Calculated properties

- monoclinic HfO2, Se_O defect, on O bonded to 3 Hf at 2.08 Å on average, magnetization 1 μB per cell at charge +3 and 0 μB per cell at charge +2: HISS (remark: it has rearranged away from the named sites; one charge is never the lowest (negative U); the host also self-traps holes; such barriers missed their lab check, and real ones can be far lower) classical barrier for hole capture at charge state +2 (configuration-coordinate diagram) 0.05 eV, ΔEb for h⁺ capture (Marcus), initial charge state +2 0.04 eV